Calculated properties

Within r2SCAN+rVV10, CuC10N2H8Br4 (space group #2) is found to have an occupation n_2p per N atom of 3.5, an occupied N 2p band center relative to the valence band maximum of -5.88 eV, an occupation n_1s per H atom of 0.7, an occupied H 1s band center relative to the valence band maximum of -6.62 eV, an occupation n_3d per Cu atom of 9.4 and an occupied Cu 3d band center relative to the valence band maximum of -2.52 eV.